Simulation summary

[r2SCAN] ordered NiGe0.5Si1.5 (space group P-4m2): density = 5.59 g/cm³, energy above competing phases = 70 meV/atom, cohesive energy = 4.80 eV/atom, states at Fermi level = 0.29 per eV per atom
[r2SCAN] Ag3As2O7 (space group P21/c): density = 5.57 g/cm³, energy above competing phases = 42 meV/atom, cohesive energy = 3.69 eV/atom, states at Fermi level = 0.22 per eV per atom
[PBEsol] Ti2ZnAl (space group P4/mmm): density = 5.11 g/cm³, energy above competing phases = -2 meV/atom, states at Fermi level = 0.92 per eV per atom
[r2SCAN] La6Ce3N10 (space group R-3m): density = 6.93 g/cm³, energy above competing phases = -3 meV/atom, cohesive energy = 5.93 eV/atom
[r2SCAN] Ti3B8O6N8 (space group P21): density = 2.87 g/cm³, energy above competing phases = 66 meV/atom, cohesive energy = 6.75 eV/atom
[r2SCAN] FeAuSe2 (space group Pna21): density = 7.19 g/cm³, energy above competing phases = 90 meV/atom, cohesive energy = 3.49 eV/atom
[r2SCAN] NaTbS2 (space group R-3m): density = 4.47 g/cm³, energy above competing phases = -146 meV/atom
[r2SCAN] NdCo2Al (space group R-3m): density = 7.23 g/cm³, energy above competing phases = 110 meV/atom, states at Fermi level = 0.67 per eV per atom
[HSEsol] BaCd17Zn18Se36 (space group I-42m): density = 5.52 g/cm³
[r2SCAN+rVV10] α-Bi2O3 (space group P21/c): density = 8.86 g/cm³, cohesive energy = 3.95 eV/atom; vs measured: density = 9 g/cm³ (bismite), cohesive energy = 1735.6 kJ/mol (298.15 K, enthalpy of atomisation at 298 K)
[r2SCAN+U] Cu2Mg22MnO28 (space group C2/m): density = 3.76 g/cm³, energy above competing phases = 34 meV/atom
[r2SCAN] MnFeCo2 (space group Fm-3m): density = 8.27 g/cm³, energy above competing phases = 19 meV/atom, cohesive energy = 4.52 eV/atom, states at Fermi level = 0.38 per eV per atom
[r2SCAN+rVV10] BiTcO5 (space group P-1): density = 5.38 g/cm³, energy above competing phases = -10 meV/atom, cohesive energy = 4.80 eV/atom
[r2SCAN+rVV10] SrBeSi2S6 (space group I4/mcm): density = 2.55 g/cm³, energy above competing phases = 10 meV/atom, cohesive energy = 4.62 eV/atom
[r2SCAN] MgPdTe (space group F-43m): density = 6.67 g/cm³, energy above competing phases = 38 meV/atom, cohesive energy = 3.44 eV/atom, states at Fermi level = 0.03 per eV per atom
[r2SCAN+U] Sr5V3O13 (space group P-6): density = 4.05 g/cm³, energy above competing phases = 6 meV/atom
[r2SCAN+rVV10] ordered GeSe0.5S0.5 (space group Pmn21): density = 4.75 g/cm³, energy above competing phases = 31 meV/atom, cohesive energy = 3.72 eV/atom
[r2SCAN] olivine-type BeAl2O4: density = 3.71 g/cm³, cohesive energy = 6.42 eV/atom; vs measured: density = 3.73 g/cm³ (chrysoberyl)
[r2SCAN+rVV10] Mn(SO4)(SeO3) (space group P-3): density = 3.77 g/cm³, energy above competing phases = 47 meV/atom, cohesive energy = 4.26 eV/atom
[r2SCAN] MgPtGe (space group P-62m): density = 9.64 g/cm³, energy above competing phases = -6 meV/atom, cohesive energy = 4.40 eV/atom, states at Fermi level = 0.34 per eV per atom
[r2SCAN+rVV10] InBrCl2 (space group P42/mnm): density = 4.19 g/cm³, energy above competing phases = 46 meV/atom, cohesive energy = 2.93 eV/atom
[r2SCAN+U] Ba15AgCu8W8O48 (space group Pmm2): density = 7.54 g/cm³
[r2SCAN+rVV10] AcO (space group R-3m): density = 8.73 g/cm³, energy above competing phases = 106 meV/atom, cohesive energy = 6.29 eV/atom, states at Fermi level = 0.24 per eV per atom
[r2SCAN] Ba2CeOsO6 (space group Fm-3m): density = 7.69 g/cm³, energy above competing phases = -2 meV/atom, cohesive energy = 6.05 eV/atom